According to rVV10, trigonal ordered W0.5Mo0.5S2 (P-3m1) (constrained to the WMoSe4 lattice) has a mean nearest-neighbour (NN) spacing of 2.476 angstrom and a mean distance between the sulfur site and the 3 closest atoms of 2.476 angstrom. At the r2SCAN+D3(BJ) level, hexagonal TaPI (P-6m2) (strained +3% in shear between [11-20] and [1-100]) shows a mean nearest-neighbour (NN) spacing of 2.612 angstrom, a distance from tantalum to the closest atom in its first coordination shell of 2.417 angstrom and a longest Ta–neighbour distance in the first coordination sphere of 2.828 angstrom. At the DFT (PBE) level, tetragonal HfZrSi2O8 (I-4m2) (uniaxial ε_[100] = +2.4%, ε_⊥ = 0) shows a mean nearest-neighbour (NN) spacing of 1.730 angstrom, a distance from oxygen to the closest atom in its first coordination shell of 1.645 angstrom and a longest O–neighbour distance in the first coordination sphere of 1.648 angstrom. According to rev-vdW-DF2, FeNbS4 (P-6m2) (+4.5% biaxial strain in the (0001) plane, other dimensions held) has a mean nearest-neighbour (NN) spacing of 2.412 angstrom, a distance from sulfur to the closest atom in its first coordination shell of 2.329 angstrom and a longest S–neighbour distance in the first coordination sphere of 2.494 angstrom. According to DFT (PBEsol), monoclinic HfWO4 (P2_1) (strained +4.5% in shear between [100] and [010]) has a mean nearest-neighbour (NN) spacing of 2.039 angstrom, a distance from tungsten to the closest atom in its first coordination shell of 1.981 angstrom and a longest W–neighbour distance in the first coordination sphere of 2.189 angstrom. According to DFT (PBEsol), Sn2Ge3Se5 (C2/m) (+2% biaxial strain in the (001) plane, other dimensions held) has a mean nearest-neighbour (NN) spacing of 2.801 angstrom, a distance from tin to the closest atom in its first coordination shell of 2.860 angstrom and a longest Sn–neighbour distance in the first coordination sphere of 3.006 angstrom. According to DFT (PBEsol), tetragonal YIn7N8 (P4/mmm) (constrained to the YSc7N8 lattice) has a mean nearest-neighbour (NN) spacing of 2.241 angstrom and a mean distance between the indium site and the 6 closest atoms of 2.262 angstrom. At the DFT (PBE) level, orthorhombic rubidium aluminate (Pna2_1) (-3% equibiaxial strain in (001), other strain components zero) shows a mean nearest-neighbour (NN) spacing of 2.005 angstrom, a distance from rubidium to the closest atom in its first coordination shell of 2.769 angstrom and a longest Rb–neighbour distance in the first coordination sphere of 3.063 angstrom. According to DFT (PBE), monoclinic Sc2GaN3 (C2/m) (constrained to the Sc2InN3 lattice) has a mean nearest-neighbour (NN) spacing of 2.252 angstrom and a mean distance between the gallium site and the 6 closest atoms of 2.274 angstrom. According to DFT (PBE), cubic ScNiSb (F-43m) (constrained to the ScPtSb lattice) has a mean nearest-neighbour (NN) spacing of 2.768 angstrom and a mean distance between the nickel site and the 8 closest atoms of 2.768 angstrom. According to DFT (PBE), HfSiCSn (P3m1) (on the lattice of GeSiCSn) has a mean nearest-neighbour (NN) spacing of 2.166 angstrom and an average distance from the Hf site to the atoms in its nearest-neighbour shell of 2.465 angstrom. According to DFT (PBEsol), orthorhombic ordered PtGe0.5Si0.5 (Pmm2) (constrained to the Ni2GeSi lattice) has a mean nearest-neighbour (NN) spacing of 2.337 angstrom and a mean distance between the platinum site and the 10 closest atoms of 2.536 angstrom.